Simulation summary

## K₂SrSnTe₄ in I4̄2m, No. 121, +0.75% uniaxial strain along [100]
HISS+SOC results
calculated band gap: 1.9 eV